Calculated properties

PBE gives Sr2BiNbO6 (space group P4/mmm) a formation energy of -2.23 eV atom⁻¹.
PET-OMat-S (machine-learned potential) predicts that L12 Au3Ag (space group Pm-3m) has a cell volume per atom of 17.9 Å^3/atom.